| compound | system | method | remark | result |
|---|---|---|---|---|
| hydroxylated (0001) surface of α-quartz SiO2 with 9.7 geminal silanol groups nm⁻² | etch step (*O)2SiF2 + H2O(g) → (*O)SiF2(OH) + *OH (H2O breaking the Si-O back bond), 1.44 nm² cell | RPBE//r2SCAN+rVV10 | not checked against measurements | initial-state adsorption energy E_ads (negative values indicate binding) -0.36 eV; energy change from the separated reactants to the product 0.24 eV |
| Si(111) with a single hydrogen atom chemisorbed on each first-layer silicon atom | etch step (*Si)Ge(OH)3 + HF(g) → *SiH + GeF(OH)3(g) (HF breaking the last Ge-Si back bond), 1.15 nm² cell | RPBE//r2SCAN+rVV10 | not checked against measurements | binding energy of the reactant to the surface (negative if bound) -0.36 eV; overall reaction energy (isolated reactants to isolated products) -0.36 eV; relative energy of the adsorbed product state (separated reactants = 0) -0.23 eV; desorption energy of the gas-phase product -0.13 eV |